With r2SCAN meta-GGA, we obtain for an O atom (bonded to 2 Ga and 2 Zn at 1.83 to 2.47 Å) in amorphous phase of In-Ga-Zn-O with 1:3:6 cation stoichiometry (defect-free, quenched sample 4) (remark: such values missed their lab check; a learned potential made the glass) a ¹⁷O quadrupole coupling C_Q (eQV_zz/h) of 3.45 MHz and an EFG tensor asymmetry of 0.66.
With HSE06+D3(BJ)//r2SCAN+rVV10, we obtain for Cu_2 on 2D hexagonal BN (monolayer) (lowest form found, unreacted with the surface) (remark: the same calculation in r2SCAN+rVV10 missed its lab check) an island binding energy per atom with respect to well-separated adatoms (> 0 if bound) of 1.10 eV, a single-atom removal energy, referenced to an isolated adatom on the surface of 2.20 eV and a per-atom atomisation energy of the adsorbed cluster into gas-phase atoms, leaving the clean slab of 1.34 eV.
With ωB97M(2)//PBE0-D3(BJ), we obtain for the gas-phase reaction Si(nBu)(OMe)3 → SiH(OMe)3 + C4H8 (C4H8: 1-butene) (remark: not checked against measurements) an enthalpy of activation at 298 K (one step) of 324.1 kJ/mol.
With rev-vdW-DF2, we obtain for EtCp adsorbed on Si-terminated CoSi2(111) (remark: this method missed its lab check) an E_f (vs. CH₄(g), H₂(g)) of 6.31 eV.
With r2SCAN+rVV10//rev-vdW-DF2, we obtain for the reaction chd* → cyclo[CH2CHCHCHCHCH]* + H* on W(110) (chd: 1,3-cyclohexadiene) (remark: the same calculation in rev-vdW-DF2 missed its lab check) an Ea from the adsorbed reactant of 0.26 eV and an energy of the activated complex relative to the reactant in the gas phase of -2.94 eV.
With ωB97M-V/SMD//B3LYP-D4, we obtain for the aqueous cleavage of the Si-O bond of SiF2-O in the ring SiF2O(SiH2O)4 (a cluster model of SiO2) by water (helped by H3PO4) (3 further explicit waters, etchant at 1 mol/L, associative path) (remark: this method missed its lab check) an Eel(reactant complex) − Eel(separated reactants) of -43.1 kJ/mol, an electronic energy of TS1 (Si–O bond formation and H transfer) relative to the separated reactants of -15.1 kJ/mol, an electronic energy of the first intermediate (adduct) relative to the separated reactants of -28.4 kJ/mol, an electronic energy of TS2 (H transfer) relative to the separated reactants of -17.9 kJ/mol, an electronic energy of the second intermediate (adduct) relative to the isolated reactants of -21.2 kJ/mol and an E_elec(TS3, Si–O cleavage) − ΣE_elec(isolated reactants) of -14.9 kJ/mol.
Calculations on the loss of one H atom from adsorbed Rh(CH₂CHCH₂)₂ to the Al/Rh-terminated RhAl(110) surface, leaving Rh(CH₂CHCH₂)(CH₂CHCH)* and H* with r2SCAN+rVV10//rev-vdW-DF2 (remark: the same calculation in rev-vdW-DF2 missed its lab check) yield an Ea from the adsorbed reactant of 0.44 eV.
With rev-vdW-DF2, we obtain for CH₃NH₂(a) → CH₃(a) + NH₂(a) on the iridium (111) surface (remark: not checked against measurements) a reaction energy with each species adsorbed separately of 0.23 eV.
Calculations on gaseous TeMe (name: methyltellurium) with PBE0-D3(BJ)//ωB97X-D3(BJ) (remark: not checked against measurements) yield a first vertical ionization energy of 8.33 eV, an adiabatic ionization energy (AIE) of 8.33 eV, an EA_vert of 1.59 eV, an adiabatic electron affinity Eea of 1.60 eV and an anion vertical detachment energy of 1.63 eV.
With transition-state theory with Eckart tunneling on ωB97M-V//ωB97X-D3(BJ), we obtain for the vapor-phase ligand metathesis of NbCl₅ with SiH(CH₃)₃ giving NbHCl₄ and SiCl(CH₃)₃ (remark: not checked against measurements) a log10 of the per-collision reaction probability at 100 °C in the high-pressure limit of -11.1, a log10 of the per-collision reaction probability at 200 °C in the high-pressure limit of -10.0, a log10 of the per-collision reaction probability at 300 °C in the high-pressure limit of -9.2 and a log10 of the per-collision reaction probability at 400 °C in the high-pressure limit of -8.6.
With rev-vdW-DF2//r2SCAN+rVV10, we obtain for the etch step (*Si)3SiH + MeOH(g) → (*Si)3Si(OCH3) + H2(g) (MeOH replacing H) on Si(111), with one H on each top Si atom (1.15 nm² cell) (remark: not checked against measurements) a reactant adsorption energy before reaction (negative means binding) of -0.17 eV, an overall reaction energy, separated reactants to separated products of -0.70 eV, a reaction energy to the adsorbed products, referenced to the separated reactants, excluding desorption of -0.76 eV and a product desorption energy of 0.06 eV.
With transition-state theory on rev-vdW-DF2//r2SCAN+rVV10, we obtain for the reaction O-H* + Ru(EtCp)2 → O-Ru(EtCp)* + EtCpH (Ru(EtCp)2 = bis(ethylcyclopentadienyl)ruthenium) at a full inhibitor layer of aniline (bound by aniline + OH* → C6H6N* + H2O; 2.7 per nm²), less one molecule per cell, on amorphous TiO₂ with 4.1 OH per 100 Å² of surface (1.46 nm² cell, gas at 10 Pa) (remark: not checked against measurements; an unconfirmed saddle; one patch of a glass that a learned potential made; with estimated vibrations) an Ea(from adsorbed state, 250 °C) in the Arrhenius rate law of 1.78 eV, a lg(k/s⁻¹) for the reaction starting from the adsorbed state, 250 °C of -3.1, a decadic logarithm of the reverse reaction rate constant, k in s⁻¹, at 250 °C of 4.5 and a log10 of the probability of reaction per gas-surface collision at 250 °C of -12.8.
Calculations on antipolar orthorhombic Pbca ZrO₂ with a gadolinium cation fraction of 6.25% and a compensating oxygen-vacancy concentration of 1.56% of O sites (clamped to the polar phase's (001) plane at +1% biaxial strain, in its own lowest orientation, one quasi-random Zr30Gd2O63 cell) with r2SCAN+rVV10 yield an effective CN of Gd of 6.4, a d_mean(Gd), bond length of 2.299 Å, an effective CN of Zr of 6.7, a d_mean(Zr), bond length of 2.153 Å, an effective CN of O of 3.4 and a d_mean(O), bond length of 2.156 Å.
Calculations on the surface reaction HCOOH_ads → COOH_ads + H_ads on Mo(110) with 8.9 × 10¹⁴ cm⁻² of preadsorbed Cl (1.12 nm² cell) with r2SCAN+rVV10//rev-vdW-DF2 (remark: not checked against measurements; the layer rearranges into a higher form than its reference, and a lower one may exist) yield a reaction energy with each species adsorbed separately of -0.17 eV.
With r2SCAN+rVV10, we obtain for an Al atom (bonded to O and 2 C, and to O of the surface) of intact adsorbed AlMe2(OiPr) on Ru(0001) slab with an ordered (2×2) overlayer of O adatoms in threefold hcp positions (¼ monolayer) (coverage 0.99 per nm²) an interatomic distance between bonded Al and O atoms of 1.86 Å, a shortest Al-C bond distance of 1.96 Å, a longest Al-C bond distance of 1.97 Å, an Al(adsorbate)-O(surface) bond distance of 1.86 Å and a z coordinate relative to the highest non-hydrogen atom of the slab without adsorbate of 1.7 Å.
Calculations on a rutile TiO₂ supercell (16 formula units) containing 1 oxygen vacancy and 1 Ba substituting for Ti (lowest arrangement found, stress-free, space group P1) with r2SCAN+rVV10 (remark: not checked against measurements; the rutile cell is partly reconstructed; the rutile cell can't hold a distortion that may lower it) yield an effective coordination number (ECN) of barium of 9.9, a Δr_max(Ba) from the ideal site of 1.61 Å and a Δr_max(O) from the ideal site of 0.31 Å.